Calculated properties

compound; symmetry; case; theory; result
TiPdGe (10-10); #189; d_slab = 18.9 Å; DFT-r2SCAN; density of states within about 0.2 eV of the Fermi energy 0.428 states/eV per atom
Ta; Im-3m; -; PBE+SOC; "density of states within about 0.2 eV of the Fermi energy 1.406 states/eV per atom; average vF 5.715 10⁵ m/s"